When Li2ZnGe (low-temperature β, Li2ZnSi type, P-3m1) is measured, the density is 3.77 g/cm³ (X-ray density, X-ray diffraction). Calculations on Li<sub>2</sub>ZnGe in P6<sub>3</sub>/mmc, #194 with DFT (PBE) yield a D<sub>calc</sub> of 3.81 g cm⁻³, an energy relative to competing phases of -37 meV per atom, a cohesive energy per atom of 2.36 eV/atom and an electronic DOS g(E<sub>F</sub>) of 0.08 per eV per atom.